Computed values

compound	symmetry	system	theory	calculated occupied-unoccupied gap [eV]
Zn₄HgCdTe₆	P3m1	-	rev-vdW-DF2	0.145
Ga3Al2Sb5	Cm	Ge substituting for Ga (site 2 of 3), 1 in 9	DFT-PBEsol	0.000
GaAlSbBi	P3m1	Si substituting for Bi, under +0.75% of biaxial strain in the (0001) plane (on the ordered crystal's own axes), 25% Si	DFT (LDA)	0.000
IrSi (iridium monosilicide)	P2₁3	Ir-site Zn (Zn_{Ir}), 1/16 substitution	SCAN	0.000